Calculated properties

Within r2SCAN meta-GGA, a neutral indium-on-lanthanum antisite in LaInPo₂ (space group Amm2, no. 38) (24-atom simulation cell) is found to have a mean outward displacement of first-shell atoms from the defect site of -0.009 Å and a max. displacement of host atoms of 0.157 Å.